GGA-PBEsol gives tetragonal Fe₂Co₃Al (P4/mmm) a phonon-limited resistivity at 300 K along the best direction of 5.05 μΩ cm, a mean spin polarisation of a current that phonons alone scatter of 89 %, a size of the mean spin polarisation of a current that phonons alone scatter of 89 % and a largest spin polarisation along any direction of a current that phonons alone scatter of 95 %.
r²SCAN predicts that trigonal Ag₃Zn₅Al₃ (P3m1) has a spin polarisation of the current, negative for the minority spin of 0.00 %, a lowest plasma frequency of any direction of 5.90 eV, a highest plasma frequency of any direction of 6.56 eV, a resistivity times mean free path of 14.0 10⁻¹⁶ Ω m², a resistivity times mean free path, along the best axis of 13.9 10⁻¹⁶ Ω m² and a resistivity times mean free path, along the worst axis of 14.3 10⁻¹⁶ Ω m².
r²SCAN gives Ti2V8O15 (C2/c) a magnetic moment of 0.00 μB per atom.
r2SCAN+rVV10 gives the (1 0 1) facet of monoclinic Sn₃Te₂Se (Cm) a surface energy of 0.34 J/m².
r²SCAN predicts that rhombohedral Gd₆WO₁₂ (R3̄) has a density of 8.18 g/cm³, an energy above competing phases of -23 meV/atom and a cohesive energy of 6.99 eV/atom.
r²SCAN predicts that tetragonal LuCuAl₄ (I4/mmm) has a volume of 16.4 Å³ per atom.
r²SCAN predicts that tetragonal YAg₃OCl₄ (P4/nmm) has a bulk modulus of 47 GPa.
r2SCAN+rVV10 predicts that orthorhombic K₂HgCl₄ (Cmmm) has a highest vibration at Γ, without the longitudinal shift of 202 cm⁻¹, a strongest Raman line between 120 and 400 cm⁻¹ of 201 cm⁻¹, a scattering efficiency of the strongest Raman line between 120 and 400 cm⁻¹ of 149.7 10⁻⁹ per cm and steradian, a share of the strongest Raman line between 120 and 400 cm⁻¹ in the spectrum's area of 59 % and a scattering efficiency of all the Raman lines between 120 and 400 cm⁻¹, longitudinal ones aside of 205.6 10⁻⁹ per cm and steradian.
r2SCAN+rVV10 gives trigonal In₄C₆Te₅ (P3) a density of 5.28 g/cm³, an energy above competing phases of 20 meV/atom and a cohesive energy of 4.86 eV/atom.
r2SCAN+rVV10 gives tetragonal CdZn₃(CN₂)₄ (I4̄2m) a volume of 13.6 Å³ per atom.
r²SCAN predicts that the (10-12) surface of Sr2AlRhO6 (P63mc) has a surface energy of 1.23 J/m².
r²SCAN gives the (101̄1) facet of hexagonal Nd₂Cu₃Zn₃Ge₃ (P6̄2m) a surface energy of 1.19 J/m².
HSE predicts that orthorhombic CsAsOF₂ (P2₁2₁2₁) has a computed least direct gap of 5.52 eV.
r2SCAN+rVV10 gives CsGaTe2 (C2/c) a computed least direct gap of 1.87 eV.
G0W0@r2SCAN gives TaSi2 (Fddd) a lifetime of electrons at 2 eV by G0W0 of 14.4 fs, an inelastic mean free path of electrons at 2 eV by G0W0 of 8.4 nm, an inelastic mean free path of electrons at 5 eV by G0W0 of 1.7 nm, a lifetime of holes at 2 eV by G0W0 of 16.2 fs and an inelastic mean free path of holes at 2 eV by G0W0 of 7.8 nm.
r²SCAN predicts that cubic Rb₂LiAlF₆ (Fm3̄m) has a magnetic moment of 0.00 μB per atom.